r2SCAN run on AsNO (I2_12_12_1) finished: atomic volume = 14.8 Å³/atom
SevenNet-l3i5 (machine-learned potential) run on V6CrRu (Cmmm) finished: atomic volume = 13.2 Å³/atom